First-principles data

Calculations on Y2Ir4CuSi3 (space group P-4m2) with r2SCAN yield a number of 3p electrons per silicon atom in filled states of 2.8 and a Si 3p-band center vs. EF (occupied states) of -4.46 eV.
Calculations on ZrNb2Al (space group Cmcm) with r2SCAN yield a number of 4d electrons per zirconium atom in filled states of 3.0, a Zr 4d-band center vs. EF (occupied states) of -1.37 eV, a number of 4d electrons per niobium atom in filled states of 4.3, a Nb 4d-band center vs. EF (occupied states) of -1.73 eV, a number of 3p electrons per aluminum atom in filled states of 2.3 and an Al 3p-band center vs. EF (occupied states) of -2.04 eV.